Task: estimate the rev-vdW-DF2 result for the band of the Si-O stretch of OH bonded to Si (mixed with the bend of OH bonded to Si; motion of the slab's own bonds; 7 modes per cell) at the reacting site before the step O-SiMe3* + Al2Me6 → O-Al2Me5* + SiMe4 (earlier: SiMe3(NMe2) binds at O-H and loses NMe2 as HNMe2) on OH-terminated α-cristobalite SiO2(101) with 4.9 single Si-OH groups per nm² (1.6 nm² cell).
Answer: mean length of the stretching bonds 1.645 Å